r2SCAN+rVV10 predicts that the etch step Cl2(g) → Cl (on the site's neighbour Ge) + Cl (on the site's own Si), with the surface's Si-Ge parted (the first reaction of Cl2 near the Si-Si back bond of (*Ge)(*GeH)(*Si)SiH) on H-covered Si0.5Ge0.5(100) surface (2×1, 1 H on each dimer atom) (at a site with one Si that starts bonded to H at 1.49, Si at 2.36, Ge at 2.40 and Ge at 2.45 Å, 1.22 nm² cell) (remark: its k-points omit Γ, so the gap may be too wide; one random arrangement of the alloy) has a computed HOMO–LUMO gap of the thin slab before the step, including surface states of 1.68 eV, a computed band gap of the thin slab at the transition state, including surface states of 0.90 eV and a computed energy gap Eg of the thin slab with its surface states after reaction, before product desorption of 1.72 eV.

HSE06-D3(BJ)//r2SCAN+rVV10 gives the etch step (*O)2SiF2 + HF(g) → (*O)SiF3 + *OH (HF breaking the Si-O back bond, with a neighbouring group of the surface as the proton's relay; once the site has reacted with 1 HF) on α-cristobalite SiO2(101) with a surface NH2 density of 4.9 nm⁻² (1.63 nm² cell) (remark: the surface is metastable, as it has a lower form) a computed HOMO–LUMO gap of the thin slab before the step, including surface states of 6.05 eV, a slab HOMO energy vs. vacuum before the reaction step of -6.88 eV, a pre-reaction lowest unoccupied energy level of the slab with respect to vacuum of -0.83 eV and a computed energy gap Eg of the thin slab with its surface states after reaction, before product desorption of 6.14 eV.